DFT results

- bond scission of adsorbed CH2N that gives CH2* and N* on ruthenium (0001): harmonic transition-state theory on rev-vdW-DF2 (remark: this method missed its lab check on barriers) log10 of the forward rate constant in s⁻¹ (200 °C) -0.9, log10 of the forward rate constant in s⁻¹ (300 °C) 1.7, log10 of the forward rate constant in s⁻¹ (400 °C) 3.5, log10 of the backward rate constant in s⁻¹ (300 °C, per site at unit coverages) -2.9
- amorphous InGaZnO4 of low density (5.24 g/cm³), O atom (bonded to 1 In, 1 Ga and 1 Zn; 3.55 Å from the defect) at interstitial H (charge -1; as a hydroxyl; nearest metals Ga at 2.5 Å, In at 2.6 Å, Zn at 2.8 Å, In at 3.0 Å and In at 3.1 Å): LAK on r2SCAN geometries (remark: such values missed their lab check; a learned potential made the glass; metals trap two of the electrons, and in HSE06 such forms are almost never as stable as charge +1) quadrupole coupling C_Q of ¹⁷O 5.44 MHz
- gas-phase negative ion formation via e⁻ + CdCl2 → CdCl + Cl⁻: r2SCAN-D4//ωB97X-D3(BJ) (remark: not checked against measurements) thermochemical threshold energy at 0 K 0.28 eV
- wurtzite GaN with Sc on 25% of the cation sites, with the dopants filling adjacent basal planes in turn, stress-free, Ga36Sc12N48 cell: DFT-PBEsol (remark: not checked against measurements) electromechanical coupling kt² 1.9 %
- amorphous indium zinc oxide with an atomic In:Zn ratio of 1:1, O atom (bonded to 1 In and 2 Zn; 3.06 Å from the defect) at an O vacancy holding one H (charge -1; as H on metal; the missing O was bonded to 1 In and 3 Zn; nearest metals Zn at 1.8 Å, Zn at 2.1 Å, In at 2.2 Å, Zn at 2.4 Å and Zn at 3.3 Å): DFT-r2SCAN (remark: not checked against measurements; a learned potential made the glass; it may ionize in a larger cell; metals trap two of the electrons, and in HSE06 such forms are almost never as stable as charge +1; without the cell's charged background, about 0.2 eV higher per unit of positive charge; with the core hole its sign may differ) initial-state O 1s binding-energy shift (relative to its element's mean in the defect-free film) -0.07 eV, initial-state O 1s binding-energy shift (relative to the same atom without the defect) 0.11 eV
- the gas-phase oxidative addition RuCl4 + H2 → RuH2Cl4: r2SCAN-D4//ωB97X-D3(BJ) (remark: the same calculation in ωB97M-V missed its lab check on activation energies; a ground state's spin is unsure; spin-contaminated; part of the path wasn't followed, so the barrier may be higher; a far lower saddle may exist) transition-state enthalpy at 298 K (relative to the separated reactants, singlet path) 78.7 kJ/mol
- BuPO3H2 adsorbed on bare Mo(110), adsorbed as the whole molecule, 0.65 per square nanometre: r2SCAN+rVV10 deformation energy of the surface 0.11 eV, deformation energy of the adsorbate 0.37 eV, interaction energy of the deformed adsorbate and surface -2.53 eV, nonlocal dispersion term of the adsorption energy -0.63 eV
- reaction AlCpCl2* → AlCl2* + (Cp)* on Al/Ni-terminated NiAl(110): optB88-vdW//rev-vdW-DF2 (remark: this method puts whole depositions too far uphill) reaction energy (each species adsorbed separately) 0.22 eV
- bare (101)-oriented anatase TiO2 substrate, ordered monolayer of the phosphonic acid C18H39O3P (R-PO(OH)2 → RPO3H* + H*, R = octadecyl, H* on a surface anion), coverage 2.58 molecules nm⁻², 1 per surface cell: r2SCAN+rVV10 on rev-vdW-DF2 geometries (remark: this kind of calculation missed its lab check; such changes were mostly too negative) change in work function on coating (the step in the vacuum level, with no band bending) -1.33 eV
- B-doped wurtzite AlN with B on 16.7% of cation sites, filling adjacent (0001) planes one after another, fully relaxed Al40B8N48 supercell: DFT (LDA) (remark: not checked against measurements) lattice constant a 3.060 Å, lattice constant c 4.794 Å
- H atom loss from gaseous BH2 to form BH: PBE0-D3(BJ)//ωB97X-D3(BJ) (remark: not checked against measurements) bond dissociation energy at 0 K 3.72 eV
- Li–Pt pair (neutral atoms, isolated), lowest-lying electronic state obtained: scalar-relativistic r2SCAN highest occupied orbital energy (0.125 Å apart) -3.02 eV, highest occupied orbital energy (0.15 Å apart) -3.05 eV, highest occupied orbital energy (0.2 Å apart) -3.09 eV, highest occupied orbital energy (0.25 Å apart) -3.11 eV, highest occupied orbital energy (0.3 Å apart) -3.16 eV, highest occupied orbital energy (0.35 Å apart) -3.24 eV